single Mn adatom on the Ru(0001) surface by r²SCAN+rVV10 (remark: this method missed its lab check on metal adatoms) → adatom adsorption energy, E_ads = E(slab+atom) − E(slab) − E(atom) -3.649 eV
isolated Ru adatom on Cu(111) whose top layer contains Al at a fraction of 1/4 by RPBE (remark: the same calculation in r2SCAN+rVV10 missed its lab check on metal adatoms; functionals disagree on its spin; the added element's arrangement is assumed) → adatom adsorption energy, E_ads = E(slab+atom) − E(slab) − E(atom) -3.267 eV